Simulation summary

Calculations on Tl3RhO6 in R-3, rhombohedral with r2SCAN yield a shear modulus of 45.0 GPa, a Young's modulus of 121 GPa, a Poisson ratio of 0.35, a density of 9.70 g/cm³, a hydrostatic bulk modulus of 131 GPa and a universal anisotropy index of 0.31.